formula; case; functional; remark; distance from adsorbate Cl to the bonded surface Zn atom [Å]; z − z(top heavy atom of the adsorbate-free surface) [Å]
hydroxylated wurtzite ZnO(0001), with 5.6 bridging OH per nm²; Cl atom (bonded to Zn of the surface) of reacted SiH2Cl2 (split into ClH2Si (on O) and Cl (on Zn)), coverage 0.92 per nm²; r2SCAN+rVV10; "the slab has an unscreened polarization field; other products may be lower"; 2.38; 0.6